formula  symmetry  case  method  remark  result
quartz (SiO2)  P3_221  tin replacing silicon, charge -1, spin 1/2, about C1 symmetry, nucleus: O with 2 Si at 1.60 to 1.64 Å, 3.31 Å from the atom with the most spin  r²SCAN on HSE06 geometries  a lower, rearranged state exists  eQV_zz/h at the ¹⁷O nucleus -5.30 MHz; spin-up minus spin-down electron count in the atom's Voronoi cell 0.028 electrons
a-InGaZnO4 at a low density of 4.75 g/cm³  -  In atom (with a share of the trapped electrons; neighbours O at 2.08, 2.17, 2.27 and 2.54 Å; nearest metal Ga at 2.61 Å; 1.46 Å from the defect) at an O vacancy (charge 0; the missing O was bonded to 2 In and 1 Ga; nearest metals In at 1.5 Å, Ga at 1.9 Å, Zn at 3.0 Å, In at 3.1 Å and Ga at 3.4 Å)  LAK ΔSCF on r²SCAN geometries  not checked against measurements; a learned potential made the glass; includes a lasting rearrangement of the glass  XPS chemical shift ΔE_b of the In 3d level relative to its mean in the defect-free film -0.24 eV
Ru(0001)-p(2×2)-O (θ = 1/4, hcp sites)  -  Si atom (bonded to 4 C) of intact adsorbed SiMe4, at a coverage of 0.99/nm²  RPBE ΔSCF on r²SCAN+rVV10 geometries  its lab check passed, but had no case like this; the hole is probably overscreened in this small cell  Si 2p3/2 binding energy (referenced to the Fermi level, calibrated to one measured line) 100.05 eV
clean Cu(111)  -  ordered monolayer of the alkyne C20H38 (R-C≡CH → RCC* + ½ H2, R = octadecyl), 1-molecule cell, 4.55 molecules/nm²  BEEF-vdW on rev-vdW-DF2 geometries  not checked against measurements  energy of reaction per attached molecule starting from the unfunctionalised substrate and the gas (negative if downhill) -1.32 eV; work function of the bare surface 4.98 eV
hydroxylated (-111) face of monoclinic-phase HfO2 bearing 2.3 terminal and 2.3 bridging OH groups per square nanometer  -  N atom (in C4H13HfN2; bonded to 2 C and Hf, and to Hf of the surface) of the adsorbed product of the step O-Hf(NMe2)3* → O-HfH(NMe2)2* + MeN=CH2 (earlier: Hf(NMe2)4 binds at O-H and loses NMe2 as HNMe2), at a coverage of 0.76/nm²  PBEsol ΔSCF on r²SCAN+rVV10 geometries  its lab check passed, but had no case like this; the product may have lower forms  N 1s core ionization energy (relative to the vacuum level of the surface with no adsorbate, calibrated using one experimental peak) 403.25 eV
process e⁻ + Si(CF3)4 → Si(CF3)3⁻ + CF3 (DEA, gas phase)  -  -  ωB97M-V//ωB97X-D3(BJ)  not checked against measurements  thermochemical onset at 0 K -0.06 eV
β-Si3N4(0001) (clean surface)  -  etch step CHF3(g) → CHF (on 1 N) + 2 F (each on 1 Si), with the surface's Si-N parted (CHF3 breaking its C-F bond), in-plane cell area of 1.50 nm²  transition-state theory on HSE06-D3(BJ)//r²SCAN+rVV10  not checked against measurements; the surface is metastable, as it has a lower form  log₁₀[r(1 Torr, 600 °C)/s⁻¹] for reaction from the gas phase (r per free site) 4.5; base-10 logarithm of the rate constant k (s⁻¹) for crossing the activation barrier from the initial state of the reaction path at 25 °C 9.2; base-10 logarithm of the rate constant k (s⁻¹) for crossing the activation barrier from the initial state of the reaction path at 250 °C 10.8; base-10 logarithm of the rate constant k (s⁻¹) for crossing the activation barrier from the initial state of the reaction path at 600 °C 11.6
gadolinium-doped HfO2 in the polar Pca2_1 phase, Gd on 12.5% of cation sites with compensating V_O on 3.12% of O sites  -  0 GPa, Hf28Gd4O62 quasirandom supercell, single configuration, single domain, 1-axis on the long axis, 3-axis on the polarization vector as defined from cubic fluorite  r²SCAN+rVV10  not checked against measurements  piezoelectric tensor element e33 -0.82 C/m2; piezoelectric tensor element e31 -0.23 C/m2; piezoelectric tensor element e32 -1.10 C/m2; piezoelectric tensor element e15 0.23 C/m2; piezoelectric tensor element e24 0.65 C/m2
homoepitaxial Al adatom on Al(111) under 3% biaxial compressive strain  -  -  r²SCAN+rVV10  -  distance to the closest Al atom at the transition state for the easiest surface hop 2.65 Å; height h at the TS of the most favorable hop, above the top atom of the clean surface 2.11 Å; Hirshfeld spin moment (absolute value) of the diffusing adatom at the top of the lowest hopping barrier 0.00 Bohr magnetons
trifluoroacetylacetone (enol) adsorbed on bare Si(100), with buckled dimers (p(2×2))  -  not dissociated, surface concentration 0.85E14 cm-2  r²SCAN+rVV10  -  E_def(surface) 0.39 eV; ΔE_def of the adsorbate 3.65 eV; adsorbate-slab interaction energy, excluding deformation energies -7.01 eV; nonlocal vdW term of the adsorption energy -0.42 eV
gaseous W(CF3)F5  -  -  PBE0-D3(BJ)  -  W-C internuclear separation (center-ligand) 2.218 Å; W-F internuclear separation (center-ligand) 1.834 Å; IAO charge on the central W 2.29 e; Bader charge of the central W atom 3.25 e
H transfer to the surface, AlH3(N(CH3)3)* → AlH2(N(CH3)3)* + H*, on Al-terminated Al3Ti(110)  -  -  optB88-vdW//rev-vdW-DF2  this method puts whole depositions too far uphill  reaction energy with each species adsorbed separately -0.12 eV
gas-phase reaction WHF⁻ → WH + F⁻  -  -  ωB97M-V//ωB97X-D3(BJ)  not checked against measurements; a ground state's spin is unsure  ΔE of dissociation at 0 K 3.63 eV